DFT results

Calculations on trigonal PbBrI (P3m1) ((0001) plane strained biaxially by +1.6%) with rev-vdW-DF2 yield a strain normal to the (0001) plane of -1.838 %.

With PBEsol, we obtain for HfZr2SiO8 (P-4m2) a theoretical smallest direct gap of 1.755 eV.

Calculations on tetragonal Gd2Au2Al6Si3 (I4mm) with PBE+U yield a volume of 18.8 Å³ per atom.

Calculations on hexagonal ordered Ge1.5Si1.5N4 (P-6) (under uniaxial strain of -2% in the [0001] direction) with PBE yield a lattice constant a of 7.946 Å, a lattice constant c of 2.966 Å, a density of 4.241 g/cm³, a mean distance to the nearest neighbour of 1.775 Å, a shortest distance from Ge to its first shell of neighbours of 1.832 Å and a longest distance from Ge to its first shell of neighbours of 1.876 Å.